formula; space group; case; functional; remark; defect formation energy at mid-gap [eV]
tetragonal cadmium diarsenide; I4_122; arsenic-site tin (SnAs), in the growth limit that most favours this defect; r2SCAN+rVV10 with HSE06 band edges; further charges may be stable; 1.30
hexagonal In3PO4; P6_3; oxygen-site carbon (CO), Wyckoff position 2b at (1/3, 2/3, 0.19), growth conditions that minimize the defect formation energy; r2SCAN with HSE06 band edges; further charges may be stable; 2.40
wurtzite beryllium selenide; -; beryllium-site lithium (LiBe), in the growth limit that most favours this defect; r2SCAN with HSE06 band edges; further charges may be stable; -0.38
Ruddlesden-Popper Ca3Ti2O7; -; hydrogen in an interstitial position (H_i), in the growth limit that most favours this defect; r2SCAN with HSE06 band edges; -; 0.05